Simulation summary

Compound; Space group; Method; Calculated band gap [eV]; experiment
Ca2Cd2P3; C2/m, no. 12; an optimally tuned hybrid with spin-orbit coupling; 1.24; -
CaBiTaO5; P1, no. 1; HSE06; 4.38; -
MnGa7Al24N32; Cm, no. 8; r2SCANh; 1.37; -
Pb2HfTiO6; I4mm, no. 107; HSE06; 3.43; -
AlGeTe; R-3m, no. 166; HSE06; 1.20; -
InAlS3; P61, no. 169; r²SCAN; 2.90; -
LiNbN2; Pnma; HSE06; 2.01; -
CuPt-ordered InGaP2; R3m, no. 160; HSE06; 1.49; band gap = 1.8 eV (spontaneously ordered sample, approximate value)